First-principles data

Al2PSb (R3m); HSE; calculated band gap 1.1 eV
C5Si7 (P3m1), at 1.5 GPa; GGA-PBEsol; calculated band gap 0.0 eV